Calculated properties

clean TiN(100) slab, surface Ti atom (bonded to 5 N, and to N of the adsorbate; level with the adsorbate-free surface's top heavy atom; one of 4 alike) beside the adsorbed product of the step Sn(NMe2)4 → Sn(NMe2)3* + NMe2*, surface coverage 0.86 nm⁻² by PBEsol ΔSCF on r2SCAN+rVV10 geometries (remark: its lab check passed, but had no case like this; the product may have lower forms) → Ti 2p3/2 CLS relative to the substrate component 0.26 eV
pristine (101) facet of anatase TiO<sub>2</sub>, surface Ti atom (bonded to 5 O, and to Cl of the adsorbate; 0.7 Å below the adsorbate-free surface's top heavy atom) beside intact adsorbed AlMe2Cl, surface coverage 0.86 nm⁻² by HSE06 ΔSCF on r2SCAN+rVV10 geometries (remark: its lab check passed, but had no case like this; less sure, as electrons probably drifted into a level that the hole pulls down; less sure for a transition metal in a compound) → Ti 2p3/2 CLS relative to the substrate component -0.02 eV
bare (001) surface of C54-TiSi<sub>2</sub>, surface Ti atom (bonded to 8 Si, and to Se of the adsorbate; level with the adsorbate-free surface's top heavy atom) beside intact adsorbed H2Se, surface coverage 0.64 nm⁻² by RPBE ΔSCF on r2SCAN+rVV10 geometries (remark: its lab check passed, but had no case like this; the thin slab distorts; the surface is metastable, as it has a lower form; at best metastable, as a reacted form is lower) → Ti 2p3/2 CLS relative to the substrate component 0.43 eV
α-cristobalite SiO2(101) with 2.4 OSiMe3 and 2.4 OH per nm², Ti atom (bonded to 4 Br, and to O of the surface) of intact adsorbed TiBr4, coverage 0.61 per nm² by PBEsol ΔSCF on r2SCAN+rVV10 geometries (remark: not checked against measurements; one of several forms of this termination; less sure, as electrons probably drifted into a level that the hole pulls down; less sure for a transition metal in a compound) → XPS chemical shift of Ti 2p3/2 vs. Ti bonded to 4 Br in TiBr<sub>4</sub>(g) -1.56 eV
amorphous HfO<sub>2</sub> bearing 6.7 OH groups per square nanometer, Ti atom (bonded to 4 F, and to 2 O of the surface) of intact adsorbed TiF4, surface coverage 0.84 nm⁻² by r2SCAN ΔSCF on r2SCAN+rVV10 geometries (remark: not checked against measurements; one small patch, and a learned potential made the glass; partly dissociated, with a bond stretched by over 18%; a bond of the surface opens; less sure, as electrons probably drifted into a level that the hole pulls down; less sure for a transition metal in a compound) → XPS chemical shift of Ti 2p3/2 vs. Ti bonded to 4 F in TiF<sub>4</sub>(g) -3.56 eV, final-state term of ΔBE(Ti 2p3/2) vs. gas-phase TiF<sub>4</sub> (reference Ti bonded to 4 F) -2.46 eV